With r2SCAN, we obtain for cubic Hf2MoIr [Fm-3m] a λ_dip (reflectance) of 510 nm and a reflectance at the dip of 47 %.

With r2SCAN+rVV10, we obtain for monoclinic Sn2NbCl8 [C2/m] a mean atoms-in-molecules (AIM) basin volume for Sn of 23.0 Å3, a mean atoms-in-molecules (AIM) basin volume for Nb of 12.2 Å3 and a mean atoms-in-molecules (AIM) basin volume for Cl of 30.4 Å3.

Calculations on tetragonal NbIr2Pt [P4/mmm] with r2SCAN yield a volume per atom of 15.1 Å³ per atom.

With r2SCAN, we obtain for Pd8AgBi2 [C2/m] an imaginary part of the dielectric constant due to interband transitions at 3 eV of 11 and an imaginary part of the dielectric constant due to interband transitions at 5 eV of 6.1.

Calculations on rhombohedral Ca3Hf3TaN8 [R-3m] with r2SCAN yield a μ_0M_s of 0.050 T and a DOS spin polarization at E_F of -50 %.

Calculations on orthorhombic CaZnGeO4 [Cmcm] with r2SCAN yield an energy spacing of the two uppermost valence bands of 0.12 eV.

Calculations on tetragonal Ni3Au4 [I4/mmm] with r2SCAN yield a shortest Ni–Ni distance of 2.39 Å and a minimum Ni–Au interatomic distance of 2.64 Å.

Calculations on rhombohedral Li2AgPuCl6 [R3] with HSE06 yield a computed E_gap of 3.62 eV.

With r2SCAN+rVV10, we obtain for monoclinic K2AuAt [P2_1/m] a shortest Au–Au distance of 2.94 Å, a minimum K–Au interatomic distance of 3.37 Å and a minimum K–At interatomic distance of 3.47 Å.

With r2SCAN, we obtain for tetragonal KInCl2F2 [P4/mmm] a mean atoms-in-molecules (AIM) basin volume for K of 22.8 Å3, a mean atoms-in-molecules (AIM) basin volume for In of 11.8 Å3, a mean atoms-in-molecules (AIM) basin volume for Cl of 34.3 Å3 and a mean atoms-in-molecules (AIM) basin volume for F of 16.6 Å3.

Calculations on hexagonal SnV3S6 [P6_322] with r2SCAN yield a mean atoms-in-molecules (AIM) basin volume for Sn of 24.3 Å3, a mean atoms-in-molecules (AIM) basin volume for V of 9.2 Å3 and a mean atoms-in-molecules (AIM) basin volume for S of 23.6 Å3.

Calculations on hexagonal ScCr6P4 [P-6m2] with r2SCAN yield a D(E_F) of 0.32 per eV per atom.